N on C's site with added H near the interface of nitrided SiO2 on the polar faces of 4H-SiC (6.4 Å into the 4H-SiC from interface 1, the Si face, (0001), of 4H-SiC against nitrided SiO2) was studied in HSE06 hybrid DFT (remark: one site in one model), where its total spin magnetic moment (q = 0) equals 0.00 Bohr magnetons. Within r2SCAN+rVV10, the etch step (*O)3Si(OSi(CH3)3) + HF(g) + HF(g) → (*O)3SiF + HF(g) + Si(CH3)3(OH)(g) (HF replacing OSi(CH3)3, with a second HF as the proton's relay) on a-SiO2 with 2.1 OSiMe3/nm² and 2.1 OH/nm² (scission of the 1.59 Å bond at the Si with starting Si-O bonds of 1.59, 1.61, 1.65 and 1.65 Å, in-plane cell area 1.45 nm²) (remark: one patch of a glass that a learned potential made; one site of one small amorphous model; charges from the smooth valence density) is found to have a net Bader charge on the Si atom involved in the reaction at the transition state of 3.24 e and a net Bader charge on the O atom involved in the reaction at the transition state of -1.57 e.